Calculated properties

crystal, space group, functional, remark, ΔH_mix relative to CsAgF3 (I4/mcm) and KAgF3 (I4/mcm) [meV/atom]
Ag2CsF6K, "I422, tetragonal", LAK, doubtful: it includes the strain energy of another functional's geometry, 5.586